crystal & case & method & remark & result \\
\hline
a-GeSe & reaction Ge-Se + H2O → Ge-OH + H-Se of one molecule with one Ge-Se bond, transition-state structure at one low-product-energy Ge–Se bond of 2.4 Å, attacked Ge with 4 Se neighbours, leaving Se with 2 Ge neighbours, bond angle 94° to it at the leaving Se & r2SCAN+rVV10 & a learned potential made the glass; a higher saddle may lie on the way & imaginary wavenumber with the rest of the glass held still 79 cm-1; distance from the attacked Ge to the leaving Se 3.23 Å; distance from the attacked Ge to the molecule's O 2.03 Å; distance from the molecule's O to the transferred H 1.03 Å; distance from the leaving Se to the transferred H 2.08 Å \\
hydrogen-free a-SiOC containing 9 at.% carbon (Si$_{42}$C$_{10}$O$_{64}$ cell) & reaction Si-C + CH3OH → Si-OCH3 + H-C of one molecule with one Si-C bond, at one 1.95 Å bond picked as typical, with the attacked Si bonded to 2 O and 2 C, and the leaving C to 4 Si at angles of 96°, 103° and 127° to the bond, at the transition state & r2SCAN+rVV10 & the glass is a bond-switching model & imaginary wavenumber with the rest of the glass held still 1117 cm-1; distance from the attacked Si to the leaving C 2.49 Å; distance from the attacked Si to the molecule's O 1.79 Å; distance from the molecule's O to the transferred H 1.16 Å; distance from the leaving C to the transferred H 1.44 Å \\
a-GeSe$_2$ & reaction Ge-Se + H2O → Ge-OH + H-Se of one molecule with one Ge-Se bond, transition state for attack on a representative 2.39 Å Ge–Se bond, attacked Ge coordinated by 4 Se, leaving Se by 2 Ge at 78° to that bond & r2SCAN+rVV10 & a learned potential made the glass; the highest of 2 saddles & imaginary wavenumber with the rest of the glass held still 80 cm-1; distance from the attacked Ge to the leaving Se 3.18 Å; distance from the attacked Ge to the molecule's O 2.06 Å; distance from the molecule's O to the transferred H 1.03 Å; distance from the leaving Se to the transferred H 2.04 Å \\
amorphous SiO_x (x = 1.75) in a supercell of composition Si$_{40}$O$_{70}$ & reaction Si-Si + HCl → Si-Cl + H-Si of one molecule with one Si-Si bond, at one 2.3 Å bond picked for a low product, with the attacked Si bonded to 3 O and 1 Si, and the leaving Si to 3 O and 1 Si at angles of 110°, 110° and 111° to the bond, at the transition state & r2SCAN+rVV10 & the glass is a bond-switching model; other bonds change too; the highest of 2 saddles & imaginary wavenumber with the rest of the glass held still 386 cm-1; distance from the attacked Si to the leaving Si 2.67 Å; distance from the attacked Si to the molecule's Cl 3.13 Å; distance from the molecule's Cl to the transferred H 2.11 Å; distance from the leaving Si to the transferred H 1.61 Å \\
amorphous WO3 & reaction W-O + HCl → W-Cl + H-O of one molecule with one W-O bond, at one 1.93 Å bond picked as typical, with the attacked W bonded to 6 O, and the leaving O to 2 W at an angle of 109° to the bond, at the transition state & r2SCAN+rVV10 & a learned potential made the glass; its cells are open ones, with large voids; the attacked bond doesn't fully break & imaginary wavenumber with the rest of the glass held still 201 cm-1; distance from the attacked W to the leaving O 2.07 Å; distance from the attacked W to the molecule's Cl 3.03 Å; distance from the molecule's Cl to the transferred H 1.63 Å; distance from the leaving O to the transferred H 1.12 Å \\
compacted SiO$_2$ glass & reaction Si-O + NH3 → Si-NH2 + H-O of one molecule with one Si-O bond, transition-state structure at one low-product-energy Si–O bond of 1.63 Å, attacked Si with 4 O neighbours, leaving O with 2 Si neighbours, bond angle 138° to it at the leaving O & r2SCAN+rVV10 & the glass is a bond-switching model & imaginary wavenumber with the rest of the glass held still 92 cm-1; distance from the attacked Si to the leaving O 3.05 Å; distance from the attacked Si to the molecule's N 1.79 Å; distance from the molecule's N to the transferred H 1.05 Å; distance from the leaving O to the transferred H 1.86 Å \\
a-Si:H (10% H, H$_{12}$Si$_{108}$ cell) & reaction Si-Si + HCl → Si-Cl + H-Si of one molecule with one Si-Si bond, at one 2.29 Å bond picked for a low transition state, with the attacked Si bonded to 4 Si, and the leaving Si to 4 Si at angles of 62°, 111° and 138° to the bond, at the transition state & r2SCAN+rVV10 & a learned potential made the glass; the attacked bond doesn't fully break & imaginary wavenumber with the rest of the glass held still 812 cm-1; distance from the attacked Si to the leaving Si 2.38 Å; distance from the attacked Si to the molecule's Cl 2.88 Å; distance from the molecule's Cl to the transferred H 1.62 Å; distance from the leaving Si to the transferred H 1.94 Å \\
amorphous SiO_x (x = 1.5) in a supercell of composition Si$_{44}$O$_{66}$ & reaction Si-O + NH3 → Si-NH2 + H-O of one molecule with one Si-O bond, transition-state structure at one low-product-energy Si–O bond of 1.63 Å, attacked Si with 4 O neighbours, leaving O with 2 Si neighbours, bond angle 153° to it at the leaving O & r2SCAN+rVV10 & the glass is a bond-switching model & imaginary wavenumber with the rest of the glass held still 180 cm-1; distance from the attacked Si to the leaving O 2.42 Å; distance from the attacked Si to the molecule's N 1.84 Å; distance from the molecule's N to the transferred H 1.09 Å; distance from the leaving O to the transferred H 1.52 Å \\
amorphous HfSiO4 & reaction Si-O + H2S → Si-SH + H-O of one molecule with one Si-O bond, at one 1.62 Å bond picked as typical, with the attacked Si bonded to 4 O, and the leaving O to 2 Si at an angle of 138° to the bond, at the transition state & r2SCAN+rVV10 & a learned potential made the glass & imaginary wavenumber with the rest of the glass held still 601 cm-1; distance from the attacked Si to the leaving O 1.85 Å; distance from the attacked Si to the molecule's S 2.38 Å; distance from the molecule's S to the transferred H 1.65 Å; distance from the leaving O to the transferred H 1.17 Å \\
a-Hf$_2$Si$_2$O$_5$N$_2$ & reaction Hf-O + HCl → Hf-Cl + H-O of one molecule with one Hf-O bond, at one 2.02 Å bond picked for a low transition state, with the attacked Hf bonded to 3 O and 2 N, and the leaving O to 1 Si and 1 Hf at an angle of 104° to the bond, at the transition state & r2SCAN+rVV10 & a learned potential made the glass; the attacked bond doesn't fully break & imaginary wavenumber with the rest of the glass held still 240 cm-1; distance from the attacked Hf to the leaving O 2.06 Å; distance from the attacked Hf to the molecule's Cl 3.03 Å; distance from the molecule's Cl to the transferred H 1.30 Å; distance from the leaving O to the transferred H 1.96 Å \\
a-SiC:H with 42 at.% H (modeled as Si$_{40}$C$_{44}$H$_{60}$) & reaction Si-C + HBr → Si-Br + H-C of one molecule with one Si-C bond, at one 1.89 Å bond picked for a low product, with the attacked Si bonded to 4 C, and the leaving C to 1 H and 3 Si at angles of 84°, 113° and 116° to the bond, at the transition state & r2SCAN+rVV10 & the glass is a bond-switching model & imaginary wavenumber with the rest of the glass held still 689 cm-1; distance from the attacked Si to the leaving C 2.14 Å; distance from the attacked Si to the molecule's Br 3.19 Å; distance from the molecule's Br to the transferred H 1.82 Å; distance from the leaving C to the transferred H 1.37 Å \\
amorphous SiO2 with one OH group to six Si (modelled as Si36O75H6) & reaction Si-O + H2S → Si-SH + H-O of one molecule with one Si-O bond, at one 1.61 Å bond picked as typical, with the attacked Si bonded to 4 O, and the leaving O to 2 Si at an angle of 156° to the bond, at the transition state & r2SCAN+rVV10 & the glass is a bond-switching model & imaginary wavenumber with the rest of the glass held still 744 cm-1; distance from the attacked Si to the leaving O 1.94 Å; distance from the attacked Si to the molecule's S 2.35 Å; distance from the molecule's S to the transferred H 1.56 Å; distance from the leaving O to the transferred H 1.26 Å \\